DFT-r2SCAN predicts that As2CaMg2 [P-3m1, #164] (300 K) has a frequency below which heat is carried (50%) of 81 cm-1 and a frequency below which heat is carried (90%) of 140 cm-1.

DFT-r2SCAN predicts that CdS2Zn [P-4m2, #115] (300 K) has a frequency below which heat is carried (50%) of 43 cm-1 and a frequency below which heat is carried (90%) of 83 cm-1.